A neutral W monovacancy (site 3 of 4) in monoclinic W₅Mo₇ in P2/m (24-atom simulation cell, W-rich chemical potentials) was studied in DFT-PBEsol, where its energy of formation equals 3.24 eV.
The (100) surface of SrMgZnGa2 in I-4m2 (6.5 Å film) was studied in r²SCAN+D3(BJ)-ATM, where its work function Φ equals 3.58 eV.
Within DFT-r2SCAN, Ti at the Y position (site 1 of 2) in monoclinic Y₆AsN₂S₂ in C2/m (1 out of 24) is found to have a unit-cell parameter a of 6.428 Å, a b-axis lattice constant of 11.19 Å, a unit cell dimension c of 6.540 Å, a ⟨d⟩ from the doped site to its 5 NNs of 2.507 Å and an atomic volume change ΔΩ/Ω_0 of -1.144 %.
Within DFT-PBEsol, triclinic NbSi₇N₈O₄ in P1 (small pair separation) (remark: doubtful: the cell isn't fully relaxed) is found to have a pair interaction energy E_int (negative values indicate attraction) of -1.224 eV.